Computed values

We ran DFT-PBEsol on the K$_{4}$InBr$_{5}$(001) surface in I4/m (13.1 Å thin film) and found that its surface formation energy is 0.11 J m-2.

We ran HSEsol on the (100) surface of TiNb5 in Cmmm (9.2 Å film) (remark: doubtful: it includes the strain energy of another functional's geometry) and found that its surface formation energy is 2.32 J m-2.

We ran hybrid DFT (HSE06) on the Ru$_{4}$RhAl$_{5}$(101) surface in P4/mmm (8.7 Å thin film) (remark: doubtful: it includes the strain energy of another functional's geometry) and found that its surface formation energy is 2.69 J m-2.

We ran hybrid DFT (HSE06) on the (100) surface of Hf2IrSi2 in Immm (5.6 Å film) (remark: doubtful: it includes the strain energy of another functional's geometry) and found that its surface formation energy is 2.63 J m-2.

When the (001) surface of TlHfS2Cl in P21/m (8.4 Å film) is calculated with hybrid DFT (HSE06), the surface formation energy is 0.07 J m-2.

We ran PET-OMat-S (machine-learned potential) on the CsCuS(100) surface in Cmcm (5.3 Å thin film) and found that its surface formation energy is 0.17 J m-2.

We ran SevenNet-l3i5 (machine-learned potential) on the IrCo$_{4}$Ag$_{3}$(11$\bar{2}$0) surface in P3m1 (6.7 Å thin film) and found that its surface formation energy is 1.58 J m-2.

When the (100) surface of La3Bi7 in Cmmm (9.7 Å film) is calculated with r2SCAN+SOC (remark: doubtful: it includes the strain energy of another functional's geometry), the surface formation energy is 0.36 J m-2.

We ran DFT-PBEsol on the Sr$_{2}$GeNAs(010) surface in P2$_{1}$/m (3.9 Å thin film) and found that its surface formation energy is 0.52 J m-2.

We ran rev-vdW-DF2 on the ScBN$_{2}$(001) surface in C2/m (14.6 Å thin film) (remark: doubtful: it includes the strain energy of another functional's geometry) and found that its surface formation energy is 0.82 J m-2.

When the ordered Mg$_{2.5}$Zn$_{0.5}$Cu$_{2}$(110) surface in P4/mmm (8.8 Å thin film) is calculated with DFT (r2SCAN), the surface formation energy is 1.00 J m-2.

When the Cs$_{2}$NaVO$_{4}$(010) surface in P2$_{1}$/m (6.1 Å thin film) is calculated with HSE03+SOC (remark: doubtful: it includes the strain energy of another functional's geometry), the surface formation energy is 0.24 J m-2.

We ran DFT (LDA) on the PdNiIn$_{3}$(11$\bar{2}$0) surface in P$\bar{3}$m1 (4.4 Å thin film) (remark: doubtful: it includes the strain energy of another functional's geometry) and found that its surface formation energy is 1.22 J m-2.

We ran DFT (r2SCAN) on the Ru$_{2}$AuAl$_{3}$(110) surface in P4/mmm (10.9 Å thin film) and found that its surface formation energy is 1.84 J m-2.

When the SrGeV$_{2}$O$_{8}$(100) surface in C2/m (8.4 Å thin film) is calculated with LDA+U (remark: doubtful: it includes the strain energy of another functional's geometry), the surface formation energy is 1.93 J m-2.

We ran DFT-PBEsol on the SrGeOSe$_{2}$(100) surface in P2$_{1}$2$_{1}$2$_{1}$ (4.6 Å thin film) and found that its surface formation energy is 0.35 J m-2.

We ran DFT (r2SCAN) on the PdNi$_{3}$B$_{2}$(110) surface in Fmm2 (7.5 Å thin film) (remark: doubtful: the cells may differ in a second way, such as a distortion that only some of them made, so their differences needn't come from the stated change) and found that its surface formation energy is 1.95 J m-2.

We ran DFT-PBEsol on the MgLa$_{3}$Zn$_{4}$(10$\bar{1}$0) surface in R$\bar{3}$m (4.4 Å thin film) and found that its surface formation energy is 1.03 J m-2.

We ran r2SCAN+D3(BJ) on the (11-20) surface of BeZn2Se2Te in P3m1 (8.0 Å film) and found that its surface formation energy is 0.56 J m-2.

When the La$_{3}$RhAl$_{3}$Sn$_{2}$(10$\bar{1}$0) surface in P$\bar{6}$2m (6.4 Å thin film) is calculated with SevenNet-0 (machine-learned potential), the surface formation energy is 0.78 J m-2.

We ran HISS on the Co$_{3}$Zn(11$\bar{2}$0) surface in R$\bar{3}$m (6.3 Å thin film) (remark: doubtful: it includes the strain energy of another functional's geometry) and found that its surface formation energy is 1.67 J m-2.

We ran DFT-PBEsol on the B2 OsAl(110) surface (8.5 Å thin film) and found that its surface formation energy is 2.68 J m-2.

We ran hybrid DFT (HSE06) on the μ-phase Ta$_{7}$Ni$_{6}$(10$\bar{1}$1) surface (4.2 Å thin film) (remark: doubtful: it includes the strain energy of another functional's geometry) and found that its surface formation energy is 2.88 J m-2.

When the CsVCl$_{6}$(110) surface in F$\bar{4}$3m (10.6 Å thin film) is calculated with r2SCAN+SOC (remark: doubtful: it includes the strain energy of another functional's geometry), the surface formation energy is 0.06 J m-2.

We ran DFT (r2SCAN) on the AuAgBiSe$_{3}$(010) surface in P2$_{1}$/m (8.2 Å thin film) (remark: doubtful: it includes the strain energy of another functional's geometry) and found that its surface formation energy is 0.15 J m-2.

When the (100) surface of BeZn2Te3 in Imm2 (4.2 Å film) is calculated with SevenNet-0 (machine-learned potential), the surface formation energy is 0.20 J m-2.

We ran DFT (r2SCAN) on the KScTi$_{2}$O$_{6}$(001) surface in C2/c (8.8 Å thin film) and found that its surface formation energy is 0.82 J m-2.

When the MgSnF$_{6}$(11$\bar{2}$0) surface in R$\bar{3}$ (8.0 Å thin film) is calculated with r2SCAN+SOC (remark: doubtful: it includes the strain energy of another functional's geometry), the surface formation energy is 0.77 J m-2.

When the (010) surface of Pb3CdSnTe5 in Cm (9.0 Å film) is calculated with PET-OMat-S (machine-learned potential), the surface formation energy is 0.13 J m-2.

When the Pt$_{2}$Au$_{3}$(10$\bar{1}$1) surface in R$\bar{3}$m (7.3 Å thin film) is calculated with hybrid DFT (HSE06) (remark: doubtful: it includes the strain energy of another functional's geometry), the surface formation energy is 1.35 J m-2.

When the AgZn$_{4}$(110) surface in I4/m (13.0 Å thin film) is calculated with hybrid DFT (HSE06) (remark: doubtful: it includes the strain energy of another functional's geometry), the surface formation energy is 0.96 J m-2.

When the AgAl$_{5}$(10$\bar{1}$0) surface in P$\bar{3}$m1 (12.4 Å thin film) is calculated with mBEEF (remark: doubtful: it includes the strain energy of another functional's geometry), the surface formation energy is 0.91 J m-2.